Computed values

According to unimolecular rate theory on PBE0-D3(BJ), gaseous MoOBr3 (10 Pa in 100 Pa of N2) (remark: the same calculation in ωB97M-V missed its lab check on main-group rates) has a log10 of an upper bound on the total one-step unimolecular decomposition rate in s⁻¹ (100 °C) of -21.4, a log10 of an upper bound on the total one-step unimolecular decomposition rate in s⁻¹ (200 °C) of -13.9, a log10 of an upper bound on the total one-step unimolecular decomposition rate in s⁻¹ (300 °C) of -9.1, a log10 of an upper bound on the total one-step unimolecular decomposition rate in s⁻¹ (400 °C) of -5.9 and a temperature at which an upper bound on the total one-step unimolecular decomposition rate reaches 0.01 s⁻¹ of 590 °C.
According to unimolecular rate theory on PBE0-D3(BJ), gaseous Cl2 (10 Pa in 100 Pa of N2) (remark: the same calculation in ωB97M-V missed its lab check on main-group rates) has a log10 of an upper bound on the total one-step unimolecular decomposition rate in s⁻¹ (100 °C) of -26.7, a log10 of an upper bound on the total one-step unimolecular decomposition rate in s⁻¹ (200 °C) of -19.7, a log10 of an upper bound on the total one-step unimolecular decomposition rate in s⁻¹ (300 °C) of -15.1 and a log10 of an upper bound on the total one-step unimolecular decomposition rate in s⁻¹ (400 °C) of -11.8.
At the unimolecular rate theory on ωB97M(2)//PBE0-D3(BJ) level, gaseous Ir(MeCp)(chd) (10 Pa in 100 Pa of N2, chd: 1,3-cyclohexadiene) (remark: the same calculation in ωB97M-V missed its lab check on main-group rates; faster routes may be missing) shows a log10 of an upper bound on the total one-step unimolecular decomposition rate in s⁻¹ (100 °C) of -35.7, a log10 of an upper bound on the total one-step unimolecular decomposition rate in s⁻¹ (200 °C) of -24.3, a log10 of an upper bound on the total one-step unimolecular decomposition rate in s⁻¹ (300 °C) of -16.7, a log10 of an upper bound on the total one-step unimolecular decomposition rate in s⁻¹ (400 °C) of -11.3 and a temperature at which an upper bound on the total one-step unimolecular decomposition rate reaches 0.01 s⁻¹ of 690 °C.
At the unimolecular rate theory on ωB97M(2)//PBE0-D3(BJ) level, gaseous IrI3 (10 Pa in 100 Pa of N2) (remark: the same calculation in ωB97M-V missed its lab check on main-group rates; a ground state's spin is unsure; spin-orbit coupling is treated only roughly) shows a log10 of an upper bound on the total one-step unimolecular decomposition rate in s⁻¹ (100 °C) of -11.7, a log10 of an upper bound on the total one-step unimolecular decomposition rate in s⁻¹ (200 °C) of -6.9, a log10 of an upper bound on the total one-step unimolecular decomposition rate in s⁻¹ (300 °C) of -3.8, a log10 of an upper bound on the total one-step unimolecular decomposition rate in s⁻¹ (400 °C) of -1.7 and a temperature at which an upper bound on the total one-step unimolecular decomposition rate reaches 0.01 s⁻¹ of 385 °C.